{"compound": "monoclinic B6NP5", "space_group": "Cm", "system": "Ge_B (site 4 of 4), substituted fraction x = 1/24", "method": "GGA-PBEsol", "calculated widest band gap in the vicinity of the Fermi level [eV]": 0.918, "calculated HOMO-LUMO gap [eV]": 0.000}
{"compound": "CaMgO6Si2 diopside", "system": "Zn_Mg, substituted fraction x = 1/4", "method": "PBE+D3", "calculated widest band gap in the vicinity of the Fermi level [eV]": 4.884, "calculated HOMO-LUMO gap [eV]": 4.884}
{"compound": "8H-SZn", "system": "Br_S (site 4 of 4), substituted fraction x = 1/24", "method": "GGA-PBEsol", "calculated widest band gap in the vicinity of the Fermi level [eV]": 1.759, "calculated HOMO-LUMO gap [eV]": 0.000, "lab value": "undoped SZn (8H, P63mc): band gap = 3.83 eV"}
{"compound": "AlN", "space_group": "F-43m", "method": "PBEsol0", "calculated widest band gap in the vicinity of the Fermi level [eV]": 5.192, "calculated HOMO-LUMO gap [eV]": 5.192, "lab value": "band gap = 5.4 eV (zincblende, indirect)"}